Calculated properties

Compound  Symmetry  Functional  Bulk modulus [GPa]
ordered Ta0.5Nb0.5W  F-43m, No. 216  HISS  269